HfZr2NiRh2In3 (space group Amm2) was studied in r2SCAN, where its rhodium electric field gradient (Vzz) equals 15.0 ×10²¹ V/m² and its (Vxx − Vyy)/Vzz at the Rh site equals 0.04.
CaY2IrO6 (space group P2_1/c) was studied in r²SCAN shifted to the HSE06 gap, where its calculated absorption onset energy minus bandgap equals 0.10 eV, its direct-transition absorption onset at α = 10 × 10⁴ cm⁻¹ equals 1.76 eV, its 589 nm absorption coefficient due to k-conserving transitions equals 6.4 per μm and its ideal solar conversion efficiency of a 0.5 micron thick PV cell without phonon-assisted absorption equals 20.4 %.
Ti2CuGa (space group P4/mmm) was studied in r2SCAN, where its ε2^inter(3 eV) equals 14 and its ε2^inter(5 eV) equals 11.
Within r²SCAN+U+rVV10, Ce2NiF10·8H2O (space group P2_1/c) is found to have a n(Ce 5d) per atom summed over filled states of 1.1, a band center ε_5d − E_VBM of occupied Ce states of -4.20 eV, a n(Ce 4f) per atom summed over filled states of 0.7, a band center ε_4f − E_VBM of occupied Ce states of -3.11 eV, a n(Ni 3d) per atom summed over filled states of 8.2 and a band center ε_3d − E_VBM of occupied Ni states of -1.55 eV.